First-principles data

Within r2SCAN meta-GGA, EuY3(PO4)4 (Cm) is found to have a nearest-neighbour bond length d(P–O) of 1.54 angstrom, a nearest-neighbour bond length d(Y–O) of 2.31 angstrom and a nearest-neighbour bond length d(Eu–O) of 2.34 angstrom.
Within r2SCAN+rVV10, cubic GdLiRb2Br6 (Fm-3m, no. 225) is found to have a nearest-neighbour bond length d(Li–Br) of 2.67 angstrom, a nearest-neighbour bond length d(Gd–Br) of 2.79 angstrom and a nearest-neighbour bond length d(Rb–Br) of 3.86 angstrom.
Within r2SCAN+rVV10, rhombohedral Sc3Y5Sb8 (R-3m, no. 166) is found to have a nearest-neighbour bond length d(Sc–Sb) of 2.97 angstrom and a nearest-neighbour bond length d(Y–Sb) of 3.03 angstrom.
orthorhombic Zn5Pt6Hf (Cmmm, no. 65) was studied in r2SCAN meta-GGA, where its nearest-neighbour bond length d(Pt–Zn) equals 2.65 angstrom and its nearest-neighbour bond length d(Hf–Pt) equals 2.74 angstrom.
Within r2SCAN+rVV10, rhombohedral PuY3Cs3S8 (R-3m, no. 166) is found to have a nearest-neighbour bond length d(Pu–S) of 2.71 angstrom, a nearest-neighbour bond length d(Y–S) of 2.75 angstrom and a nearest-neighbour bond length d(Cs–S) of 3.48 angstrom.
tetragonal In3CuTi12 (P4/mmm, no. 123) was studied in r2SCAN meta-GGA, where its nearest-neighbour bond length d(Ti–Cu) equals 2.77 angstrom, its NN Ti–Ti separation equals 2.77 angstrom and its nearest-neighbour bond length d(Ti–In) equals 2.95 angstrom.
cubic ordered Cs0.25Rb0.75Br (Pm-3m, no. 221) was studied in r2SCAN+rVV10, where its nearest-neighbour bond length d(Cs–Br) equals 3.48 angstrom and its nearest-neighbour bond length d(Rb–Br) equals 3.48 angstrom.
Within r2SCAN+rVV10, monoclinic C8H10O4 (P21/c, no. 14) is found to have a nearest-neighbour bond length d(H–O) of 1.02 angstrom, a nearest-neighbour bond length d(C–H) of 1.08 angstrom, a nearest-neighbour bond length d(C–O) of 1.24 angstrom and a NN C–C separation of 1.36 angstrom.
Within r2SCAN+U, orthorhombic nickel sulfate (Cmcm, no. 63) is found to have a nearest-neighbour bond length d(S–O) of 1.46 angstrom and a nearest-neighbour bond length d(Ni–O) of 2.01 angstrom.
orthorhombic MgSr2P2 (Ibam, no. 72) was studied in r2SCAN+rVV10, where its nearest-neighbour bond length d(Mg–P) equals 2.57 angstrom and its nearest-neighbour bond length d(Sr–P) equals 3.04 angstrom.
Within r2SCAN+U, CuMnF6 (R-3) is found to have a nearest-neighbour bond length d(Mn–F) of 1.82 angstrom and a nearest-neighbour bond length d(Cu–F) of 1.99 angstrom.
Within r2SCAN meta-GGA, tetragonal In3Rh4Li (I4/mmm, no. 139) is found to have a nearest-neighbour bond length d(Rh–In) of 2.70 angstrom and a nearest-neighbour bond length d(Li–Rh) of 2.72 angstrom.
Within r2SCAN+U, triclinic MnLi4F7 (P-1, no. 2) is found to have a nearest-neighbour bond length d(Mn–F) of 1.83 angstrom and a nearest-neighbour bond length d(Li–F) of 1.87 angstrom.
TlPuO3 (Fd-3m) was studied in r2SCAN+U, where its nearest-neighbour bond length d(Pu–O) equals 2.14 angstrom and its nearest-neighbour bond length d(Tl–O) equals 2.85 angstrom.
Within r2SCAN+rVV10, tetragonal KIBr4 (I4/mcm, no. 140) is found to have a nearest-neighbour bond length d(I–Br) of 2.69 angstrom and a nearest-neighbour bond length d(K–Br) of 3.31 angstrom.
monoclinic UTlK2Br6 (C2/m, no. 12) was studied in r2SCAN+U, where its nearest-neighbour bond length d(U–Br) equals 2.92 angstrom, its nearest-neighbour bond length d(Tl–Br) equals 3.24 angstrom and its nearest-neighbour bond length d(K–Br) equals 3.30 angstrom.
monoclinic ordered Sr1.5Ca0.5Pt (C2/m, no. 12) was studied in r2SCAN meta-GGA, where its nearest-neighbour bond length d(Ca–Pt) equals 2.90 angstrom and its nearest-neighbour bond length d(Sr–Pt) equals 3.06 angstrom.
Within r2SCAN+rVV10, monoclinic NbOI2Br (C2, no. 5) is found to have a nearest-neighbour bond length d(Nb–O) of 1.81 angstrom, a nearest-neighbour bond length d(Nb–I) of 2.66 angstrom and a nearest-neighbour bond length d(Nb–Br) of 2.69 angstrom.
monoclinic ordered Rb0.2Na0.8I (C2/m, no. 12) was studied in r2SCAN+rVV10, where its nearest-neighbour bond length d(Na–I) equals 3.16 angstrom and its nearest-neighbour bond length d(Rb–I) equals 3.49 angstrom.
Within r2SCAN meta-GGA, tetragonal niobium diboride (I41/amd, no. 141) is found to have a NN B–B separation of 1.80 angstrom and a nearest-neighbour bond length d(Nb–B) of 2.41 angstrom.
Within r2SCAN+rVV10, monoclinic NaAsSe3 (P21, no. 4) is found to have a NN Se–Se separation of 2.36 angstrom, a nearest-neighbour bond length d(As–Se) of 2.44 angstrom and a nearest-neighbour bond length d(Na–Se) of 2.84 angstrom.
Within r2SCAN meta-GGA, tetragonal ThLiAsO (P4/nmm, no. 129) is found to have a nearest-neighbour bond length d(Th–O) of 2.40 angstrom and a nearest-neighbour bond length d(Li–As) of 2.59 angstrom.
Within r2SCAN+rVV10, Nb3BrCl7 (Cm) is found to have a nearest-neighbour bond length d(Nb–Cl) of 2.43 angstrom and a nearest-neighbour bond length d(Nb–Br) of 2.57 angstrom.
Within r2SCAN meta-GGA, orthorhombic yttrium pentaphosphate (Pnma, no. 62) is found to have a nearest-neighbour bond length d(P–O) of 1.46 angstrom and a nearest-neighbour bond length d(Y–O) of 2.27 angstrom.